The reaction O-H* + MoF6 → O-MoF5* + HF at a full inhibitor layer of trimethoxy(propyl)silane (bound by Si(nPr)(OMe)3 + H* → SiC5H13O2* + CH4O; 2.8 per nm²) on a-SiO$_2$ (4.1 OH/nm²) (simulation cell cross-section 1.45 nm²) was studied in r²SCAN+rVV10 (remark: one patch of a glass that a learned potential made; the slab has a lower form), where its transition-state Bader charge of the reacting O atom equals -1.41 e, its transition-state Bader charge of the reacting H atom equals 0.70 e, its transition-state Bader charge of the reacting Mo atom equals 3.14 e and its transition-state Bader charge of the reacting F atom equals -0.70 e.